Computed values

compound; system; method; remark; O 1s binding energy shift in the initial-state approximation, relative to the O mean in the pristine film [eV]; O 1s BE shift (initial state only, same atom, defective minus pristine) [eV]
amorphous oxide of Ga and Zn in the atomic ratio 1:1; "O atom (bonded to 2 Ga and 1 Zn; 2.45 Å from the defect) at interstitial H (charge -1; as a hydroxyl; nearest metals Zn at 2.4 Å, Ga at 2.4 Å, Zn at 2.4 Å, Zn at 2.6 Å and Ga at 3.2 Å)"; r²SCAN; "not checked against measurements; a learned potential made the glass; metals trap two of the electrons; includes a lasting rearrangement of the glass; without the cell's charged background, about 0.2 eV higher per unit of positive charge; with the core hole its sign may differ"; -0.25; -0.36
a-In–Ga–Zn–O with cation ratio In:Ga:Zn = 1:1:2; "O atom (bonded to 2 In and 2 Zn; 3.09 Å from the defect) at an O vacancy holding one H (charge -1; as H on metal; the missing O was bonded to 1 In and 3 Zn; nearest metals Zn at 1.7 Å, In at 1.8 Å, Zn at 2.2 Å, Zn at 2.5 Å and Zn at 3.5 Å)"; r²SCAN; "not checked against measurements; a learned potential made the glass; it may ionize in a larger cell; metals trap two of the electrons, and in HSE06 such forms are almost never as stable as charge +1; without the cell's charged background, about 0.2 eV higher per unit of positive charge; with the core hole its sign may differ"; -0.25; -0.09
amorphous In-Ga-Zn oxide (In:Ga:Zn = 1:3:6); "O atom (of a hydroxyl; neighbours Zn at 1.99 Å (which has 4 O), Zn at 2.01 Å (4 O), Zn at 2.04 Å (4 O); H at 0.971 Å; 0.97 Å from the defect) at interstitial H (charge +1; as a hydroxyl; nearest metals Zn at 2.5 Å, Zn at 2.5 Å, Zn at 2.6 Å, Ga at 3.1 Å and In at 3.6 Å)"; r²SCAN; "not checked against measurements; a learned potential made the glass; includes a lasting rearrangement of the glass; without the cell's charged background, about 0.2 eV higher per unit of positive charge; with the core hole its sign may differ"; 1.30; 1.53
a-In–Ga–Zn–O with cation ratio In:Ga:Zn = 2:1:3; "O atom (bonded to 2 In and 1 Zn; 3.32 Å from the defect) at an O vacancy holding one H (charge +1; as H on metal; the missing O was bonded to 2 In and 2 Zn; nearest metals Zn at 2.0 Å, In at 2.1 Å, In at 2.4 Å, Zn at 2.5 Å and Zn at 3.5 Å)"; r²SCAN; "not checked against measurements; a learned potential made the glass; without the cell's charged background, about 0.2 eV higher per unit of positive charge; with the core hole its sign may differ"; -0.36; 0.18
a-In–Ga–Zn–O with cation ratio In:Ga:Zn = 3:1:2; "O atom (bonded to 2 In and 1 Ga; 3.63 Å from the defect) at interstitial H (charge -1; as a hydroxyl; nearest metals In at 2.5 Å, In at 2.6 Å, Zn at 2.6 Å, Zn at 2.7 Å and Zn at 2.7 Å)"; r²SCAN; "not checked against measurements; a learned potential made the glass; metals trap two of the electrons, and in HSE06 such forms are almost never as stable as charge +1; includes a lasting rearrangement of the glass; without the cell's charged background, about 0.2 eV higher per unit of positive charge; with the core hole its sign may differ"; -0.45; 0.21
amorphous oxide of In and Ga in the atomic ratio 1:5; "O atom (bonded to 1 In and 2 Ga; 3.73 Å from the defect) at interstitial H (charge -1; as a hydroxyl; nearest metals Ga at 2.3 Å, Ga at 2.7 Å, Ga at 2.7 Å, Ga at 2.7 Å and In at 2.8 Å)"; r²SCAN; "not checked against measurements; a learned potential made the glass; metals trap two of the electrons, and in HSE06 such forms are almost never as stable as charge +1; includes a lasting rearrangement of the glass; without the cell's charged background, about 0.2 eV higher per unit of positive charge; with the core hole its sign may differ"; -0.27; 0.01
amorphous In-Ga-Zn oxide (In:Ga:Zn = 5:1:3); "O atom (bonded to 3 In; 2.94 Å from the defect) at an O vacancy with one H 2.5 Å away (charge -1; as H on metal; the missing O was bonded to 2 In, 1 Ga and 1 Zn; the metals nearest to the vacant site are In at 1.8 Å, In at 1.9 Å, In at 2.7 Å, In at 3.3 Å and Ga at 3.6 Å)"; r²SCAN; "not checked against measurements; a learned potential made the glass; it may ionize in a larger cell; metals trap two of the electrons, and in HSE06 such forms are almost never as stable as charge +1; without the cell's charged background, about 0.2 eV higher per unit of positive charge; with the core hole its sign may differ"; -0.36; 0.25
amorphous oxide of In and Zn in the atomic ratio 2:1; "O atom (bonded to 4 In; to 4 In and 1 Zn without the defect; 3.73 Å from the defect) at interstitial H (charge +1; as a hydroxyl; nearest metals In at 2.6 Å, In at 2.7 Å, In at 2.8 Å, In at 2.9 Å and In at 3.0 Å)"; r²SCAN; "not checked against measurements; a learned potential made the glass; without the cell's charged background, about 0.2 eV higher per unit of positive charge; with the core hole its sign may differ"; 0.02; 0.12